At the DD-PBE0 level, one H sitting in an O vacancy of amorphous In-W oxide having In:W = 5:1 (remark: a learned potential made the glass; not checked against measurements; single trapped electrons weren't searched, and may be lower in hybrids; some of its traps are shallow in r2SCAN, and may ionise in a larger cell) shows a standard deviation over sites of the Fermi level at which charge states +1 and -1 have equal formation energy of 0.19 eV and a standard deviation of the (+1/-1) charge transition level over sites, after any downhill hop in each charge state of 0.23 eV.

According to HSE06 hybrid DFT, Cl on O's site in amorphous In-Zn oxide (In:Zn = 5:1) (remark: a learned potential made the glass; not checked against measurements; some sites trap no further electrons; some of its traps are shallow in r2SCAN, and may ionise in a larger cell) has a standard deviation over sites of the Fermi level at which charge states +1 and -1 have equal formation energy of 0.42 eV.

According to r2SCAN meta-GGA, H_O (one H on an O site) in amorphous In-Ga-Sn oxide with In:Ga:Sn = 4:1:1 (remark: a learned potential made the glass; not checked against measurements; the RPA puts such levels lower in energy; some of its traps are shallow in r2SCAN, and may ionise in a larger cell; leaves out sites that trap nothing; at some sites another trap is over 1 eV lower) has a standard deviation over sites of the Fermi level at which charge states +1 and -1 have equal formation energy of 0.27 eV and a standard deviation of the (+1/-1) charge transition level over sites, after any downhill hop in each charge state of 0.37 eV.

At the HISS level, substitutional N on the O site in amorphous Ga-Zn-O (Ga:Zn = 2:1) (remark: a learned potential made the glass; not checked against measurements, and a related check on crystals missed) shows a standard deviation over sites of the Fermi level at which charge states +1 and -1 have equal formation energy of 0.22 eV and a standard deviation over sites of the (+1/-1) transition level above the valence band maximum of 0.29 eV.

According to HSE06 (relaxed in HSE06), H at an interstitial site in amorphous In-Mg oxide (In:Mg = 5:1 at. ratio) (remark: a learned potential made the glass; not checked against measurements; the RPA puts such levels lower in energy; some of its traps are shallow in r2SCAN, and may ionise in a larger cell) has a standard deviation over sites of the Fermi level at which charge states +1 and -1 have equal formation energy of 0.21 eV and a standard deviation of the (+1/-1) charge transition level over sites, after any downhill hop in each charge state of 0.22 eV.

At the r2SCAN meta-GGA level, the N_O defect in a-In-Ga-Zn-O with a cation ratio of In:Ga:Zn = 1:1:4 (remark: a learned potential made the glass; not checked against measurements, and a related check on crystals missed) shows a standard deviation over sites of the Fermi level at which charge states +1 and -1 have equal formation energy of 0.20 eV and a standard deviation over sites of the (+1/-1) transition level above the valence band maximum of 0.19 eV.

According to HSE06 hybrid DFT, substitutional N on the O site in amorphous Ga-Zn-O (Ga:Zn = 1:2) (remark: a learned potential made the glass; not checked against measurements, and a related check on crystals missed; a single hole may be bound too weakly) has a standard deviation over sites of the Fermi level at which charge states +1 and 0 have equal formation energy of 0.42 eV, a standard deviation over sites of the Fermi level at which charge states 0 and -1 have equal formation energy of 0.33 eV, a standard deviation over sites of the (+1/0) transition level above the valence band maximum of 0.43 eV and a standard deviation over sites of the (0/-1) transition level above the valence band maximum of 0.36 eV.

At the r2SCAN meta-GGA level, interstitial H in amorphous In-W oxide (In:W = 14:1) (remark: a learned potential made the glass; not checked against measurements; the RPA puts such levels lower in energy; single trapped electrons weren't searched, and may be lower in hybrids) shows a standard deviation of ε(+1/-1) across sites (hydride only for q = -1) of 0.15 eV.